Computed values

[hybrid DFT (HSE06)] HfZrO4 (hafnium zirconate) [Pc], migration of the boron interstitial, an ordered alloy, path: the lowest for long-range travel along one line, charge +3 (remark: a rival form or path lies close; not checked against measurements): migration volume (positive if pressure raises the barrier) = -1.1 Å³, strain derivative of the migration barrier for biaxial strain in the (001) plane (tensile positive) = -15 meV/%, strain sensitivity of the diffusion (migration) barrier, ∂Em/∂ε, uniaxial stress along [100], tension positive = 4 meV/%